Calculated properties

r²SCAN run on ordered Mg₀.₅Zn₀.₅Ag [Fm3̄m, cubic] finished: absorption of a small sphere in water (400 to 700 nm) = 21 μm²/μm³, absorption of a small sphere in water (700 to 1350 nm) = 0.62 μm²/μm³
r²SCAN run on FeNiPt2 [P4/mmm] finished: absorption of a small sphere in water (400 to 700 nm) = 10 μm²/μm³, absorption of a small sphere in water (700 to 1350 nm) = 3.8 μm²/μm³
r²SCAN run on HfPdAuZn [F4̄3m, cubic] finished: absorption of a small sphere in water (400 to 700 nm) = 26 μm²/μm³, absorption of a small sphere in water (700 to 1350 nm) = 4.2 μm²/μm³
r²SCAN run on Rh₂CoAl [P4/mmm, tetragonal] finished: absorption of a small sphere in water (400 to 700 nm) = 12 μm²/μm³, absorption of a small sphere in water (700 to 1350 nm) = 5.0 μm²/μm³
r²SCAN run on MnCuAu [I4mm, tetragonal] finished: absorption of a small sphere in water (400 to 700 nm) = 22 μm²/μm³, absorption of a small sphere in water (700 to 1350 nm) = 7.8 μm²/μm³
r²SCAN run on Pd₂PtAg₂Au₂ [C2/m, monoclinic] finished: absorption of a small sphere in water (400 to 700 nm) = 19 μm²/μm³, absorption of a small sphere in water (700 to 1350 nm) = 4.0 μm²/μm³
r²SCAN run on VNi₃Ga₂ [P4/mmm, tetragonal] finished: absorption of a small sphere in water (400 to 700 nm) = 15 μm²/μm³, absorption of a small sphere in water (700 to 1350 nm) = 6.5 μm²/μm³
r²SCAN run on VCoNiZn [F-43m] finished: absorption of a small sphere in water (400 to 700 nm) = 7.5 μm²/μm³, absorption of a small sphere in water (700 to 1350 nm) = 2.4 μm²/μm³